First-principles data

When AlBN2 [Cm] (-1.6% biaxial strain in the (100) plane) is calculated with PBEsol, the static dielectric constant is 9.3.
We ran MACE-MPA-0 (machine-learned potential) on cubic Fe1 Mg1 O8 Ti4 [No. 216] and found that its bulk modulus is 184 GPa.